DFT results

Compound; Symmetry; Functional; CBM effective mass [m_0]
monoclinic Bi2FeF8; No. 12; r²SCAN; 1.33